compound  space group  functional  remark  formation energy [eV/atom]  observed
PbSnSeTe  Pmm2  MS1  -  -0.34  -
Ca₂MgSe₃ (calcium magnesium selenide)  Cc  DFT (PBEsol)  -  -1.54  -
intermetallic BaAu₃Ga  I4mm  optB86b-vdW  doubtful: it includes the strain energy of another functional's geometry  -0.58  -
HgAgCuGeS₄  I4̄  PET-OMat-S (machine-learned potential)  -  -0.26  -
intermetallic MnCo₄Tl₂In  Pmmm  AM05  doubtful: it includes the strain energy of another functional's geometry  0.36  -
intermetallic Y₂InSn  Amm2  r2SCAN+rVV10  doubtful: it includes the strain energy of another functional's geometry  -0.80  -
La4NiAl3  Pmm2  PET-OMat-S (machine-learned potential)  -  -0.34  -
YAl2  P6/mmm  DFT (PBEsol)  -  -0.53  YAl2 (Fd-3m): formation enthalpy -151 kJ/mol (298 K)
CdPb₃Se₂Te₂  R3m  PBEsol+SOC  doubtful: it includes the strain energy of another functional's geometry  -0.22  -
SnZn₂SiAs₄  I4̄2m  HSE06 hybrid DFT  -  -0.26  -
Cs2KIrBr6  Fm-3m  rev-vdW-DF2  -  -1.43  -
Mg₄BeSSe₄  R3m  optB86b-vdW  doubtful: it includes the strain energy of another functional's geometry  -1.20  -
Li₃TaSe₄ (lithium tantalum selenide)  P4̄3m  r2SCAN meta-GGA  -  -1.20  -
CuZr3N  Pmmm  DFT (PBEsol)  -  -0.72  -
NaAuCdS2  P3m1  PET-OMat-S (machine-learned potential)  -  -0.56  -
TlRbTeSe₄  Cm  r2SCAN+SOC  doubtful: it includes the strain energy of another functional's geometry  -0.47  -